Computed values

The vacancy-silicon pair (Vac<sub>As</sub>–Si<sub>As</sub>) in GaAs (charge -1, spin 1/2, about C1 symmetry, nucleus: As with 4 Ga at 2.44 to 2.48 Å, 2.48 Å from the atom with the most spin) was studied in r2SCAN on HSE06 geometries (remark: this charge is never the stable one; the isotropic part lacks core polarization; in a test radical the isotropic part was over 25% off the all-electron value), where its ⁷⁵As isotropic hyperfine coupling constant a<sub>iso</sub> equals 121 MHz and its ⁷⁵As dipolar hyperfine coupling A<sub>dip</sub> (A∥ = A<sub>iso</sub> + 2A_dip) equals 18.1 MHz.
Within DD-PBE0 on HSE06 geometries, the manganese-arsenic pair (Mn<sub>Ga</sub>–As<sub>N</sub>) in GaN (charge -1, spin 5/2, about C3v symmetry, nucleus: As with 3 Ga at 2.25 Å and 1 Mn at 2.35 Å, part of the defect, 2.35 Å from the atom with the most spin) (remark: the isotropic part lacks core polarization) is found to have a ⁷⁵As isotropic hyperfine coupling constant a<sub>iso</sub> of 39.9 MHz and a ⁷⁵As dipolar hyperfine coupling A<sub>dip</sub> (A∥ = A<sub>iso</sub> + 2A_dip) of 1.21 MHz.
Within HSE06, the silicon-arsenic pair (Si<sub>Ge</sub>–As<sub>Ge</sub>) in rutile GeO<sub>2</sub> (charge 0, spin 1/2, about C2v symmetry, nucleus: As with 6 O at 1.94 to 1.95 Å, part of the defect and with the most spin) (remark: this charge is never the stable one; the isotropic part lacks core polarization; in a test radical the isotropic part was over 25% off the all-electron value) is found to have a ⁷⁵As isotropic hyperfine coupling constant a<sub>iso</sub> of 8186 MHz and a ⁷⁵As dipolar hyperfine coupling A<sub>dip</sub> (A∥ = A<sub>iso</sub> + 2A_dip) of -3.80 MHz.